First-principles data

crystal, symmetry, system, method, remark, result
ZnAsS3, "C2/m, #12", (001) plane strained biaxially by +0.5%, HSE06+D3, -, theoretical band gap 2.71 eV
LuScO2, R-3m, -, HSE06, -, theoretical band gap 0.00 eV
Sc3PdGa3Ge2, "P-62m, #189", -, PBEsol, -, volume 17.0 Å³ per atom
AgAlS2, "P3m1, #156", (10-10) plane strained biaxially by -1%, r²SCAN, without LO-TO splitting, highest zone-center phonon frequency 450 cm⁻¹